Q: What does DFT-r2SCAN give for interstitial Cl at the perfect screw dislocation in Ge (Fd-3m) (Burgers vector 1/2⟨110⟩, line along ⟨110⟩, core structure: glide set, reconstructed with a double period, one defect per 16.1 Å of line)?
A: The nearest-neighbor distance of Cl at the dislocation core, charge state +1 is 2.40 Å, the Löwdin charge on Cl at the dislocation core in charge state +1 is -0.14 e, the distance of the lowest-energy site from the dislocation core centre, charge state +1 is 0.0 Å and the Voronoi excess volume, before segregation, of its most favourable core site at charge +1 is 5.4 %.

Q: What does DFT-r2SCAN give for the point defect Ga_P in MoP (P-6m2)?
A: The Bader charge on Ga is -0.11 e, the Ga site moment, m(Ga) is 0 μB, the defect relaxation volume is 2.9 Å^3, the d_min(Ga-Mo) is 2.53 Å and the d_min(Ga-P) is 3.14 Å.

Task: estimate the PBEsol on HSE06 geometries result for Be on Ga's site next to Ge on Ga's site in β-Ga2O3 (C2/m) (charge +1, spin 1/2, on the Ga site with 4 O at a mean 1.84 Å and the Ga site with 4 O at a mean 1.84 Å, about C1 symmetry, nucleus: O with 1 Be at 1.90 Å and 2 Ga at 2.09 to 2.12 Å, with the most spin).
Answer: ¹⁷O hyperfine coupling (Axx + Ayy + Azz)/3 -26.7 MHz, anisotropic ¹⁷O hyperfine coupling constant b (A∥ = a + 2b) -95.8 MHz, ¹⁷O CQ -8.47 MHz and atomic spin population (Voronoi partitioning) 0.662 electrons

Q: What does r2SCAN molecular dynamics give for the recoil ejection of AlCl from the surface of rearranged form of amorphous Al2O3 with OH, then modified (added HCl: 0.9 per nm²) (kick along the outward normal to the group fragment of 1 Al and 1 Cl as a whole, which has 4 Al-O bonds to the surface and whose Al lies 2.50 Å below the highest atom, 1.11 nm² cell at 0 K, one trajectory after a recoil of 20.39 eV) (remark: a learned potential made the glass)?
A: The rise of the fragment of 1 Al and 1 Cl (at 6.83 fs) is 0.54 Å, the rise of the fragment of 1 Al and 1 Cl (at 13.87 fs) is 1.05 Å, the rise of the fragment of 1 Al and 1 Cl (at 21.32 fs) is 1.54 Å, the rise of the fragment of 1 Al and 1 Cl (at 30.93 fs) is 2.07 Å, the rise of the fragment of 1 Al and 1 Cl (at 41.42 fs) is 2.56 Å and the rise of the fragment of 1 Al and 1 Cl (at 53.42 fs) is 3.06 Å.

Task: estimate the DFT-r2SCAN result for the recoil ejection of In from the surface of pristine InP(110) (kick 25° from the outward normal at a random open azimuth to the In atom, which has 3 In-P bonds to the surface and lies 0.64 Å below the highest atom, 1.47 nm² cell at 0 K) (remark: not checked against measurements).
Answer: single-point removal energy of neutral In with no geometry optimization 5.93 eV

Q: What does HSE06 on r2SCAN geometries give for a metal with a share of the trapped electrons at an O vacancy (charge 0) in amorphous oxide with a metal composition of In:Ga:Zn = 1:1:2 (remark: such values missed their lab check; a learned potential made the glass; some sites include a lasting rearrangement of the glass)?
A: The site-averaged magnitude of the ⁷¹Ga NMR quadrupolar coupling C_Q (22 such Ga sites) is 19.6 MHz, the minimum absolute ⁷¹Ga quadrupolar coupling constant C_Q among 22 sites where that atom is Ga is 7.3 MHz, the ⁷¹Ga nuclear quadrupole coupling constant C_Q (largest absolute value, 22 sites with Ga in that position) is 55.4 MHz and the 1σ spread in the absolute ⁷¹Ga quadrupole coupling constant C_Q across 22 sites where the atom is Ga is 9.9 MHz.

Q: What does r2SCAN+rVV10 give for the band of the bend of OH bonded to Ga and In (the lower in wavenumber of 2 such; one mode per cell) at the reacting site after the step O-SiH2(NHtBu)* + H2O → O-SiH2(OH)* + tBuNH2 (earlier: SiH2(NHtBu)2 binds at O-H and loses NHtBu as tBuNH2) on InGaZnO4 (amorphous, surface OH: 6.9 nm⁻²) (1.2 nm² cell) (remark: one small patch, and a learned potential made the glass; the product may have lower forms)?
A: The relative contribution of the named vibration to the band is 79 %.

Task: estimate the HSE06 on r2SCAN+rVV10 geometries result for polar orthorhombic (Pca21) HfO2 with Ce on 6.25% of the cation sites ((001) film at +3% biaxial strain, one quasi-random Hf30Ce2O64 cell, uniform polarization reversal with the polar and spacer layers swapping roles) (remark: not checked against measurements; the path passes a structure below both polar states; may be too low, as this method's own top may lie elsewhere).
Answer: ferroelectric switching energy barrier 0.9 meV per formula unit

Task: estimate the DFT-HSE06 result for a nearest-neighbor O_i–Ti_Si pair in 4H-SiC (P63mc) (4H polytype, charge +1, spin 1/2, on the quasi-cubic site of Si, about Cs symmetry, nucleus: C with 3 Si at 1.86 to 1.89 Å and 1 Ti at 2.01 Å, 3.03 Å from the atom with the most spin).
Answer: ¹³C hyperfine tensor eigenvalue with the smallest absolute value -1.59 MHz, middle principal component of the carbon-13 HFC tensor (ordered by magnitude) -2.76 MHz, largest-magnitude principal component of the carbon-13 HFC tensor 10.4 MHz and core spin-polarisation contribution to the ¹³C Fermi contact term -2.85 MHz

Q: What does DD-PBE0 on r2SCAN geometries give for interstitial Co in amorphous GeSe (mean over cells' lowest sites) (remark: not checked against measurements; a learned potential made the glass)?
A: The (+2/+3) CTL above the VBM is 0.29 eV.

Q: What does RPBE//rev-vdW-DF2 give for the reaction HCOOH* → HCO* + OH* on Ir(111) precovered with 2.5 Me-amd per nm² (1.61 nm² cell, Me-amd: N,N'-dimethylacetamidinate) (remark: it binds differently on the clean surface; the clean surface's cell may differ in width)?
A: The TS energy shift, covered minus clean surface, gas-referenced is 0.11 eV.

Q: What does DFT-HSE06 give for interstitial H near the interfaces of the ZrO2/SiO2 stack on Si(001) (0.7 Å into the amorphous SiO2 from interface 2, the first interface of SiO2 with ZrO2, bonded to 1 O at charge +1, bonded to 1 Si at charge -1) (remark: one site in one model; includes a wider rearrangement of the stack; its depth differs with its charge; this method missed its lab check; includes rebonding)?
A: The configuration coordinate displacement ΔQ for the +1/-1 transition is 12.7 amu^½ Å.